HSE06+D3 predicts that DyICl2 (space group C2/m) (window: 120 400) (remark: with a line 68% as strong at 259 cm⁻¹) has a Raman shift of the strongest line from 120 to 400 cm⁻¹ calculated with HSE06 of 145 1/cm.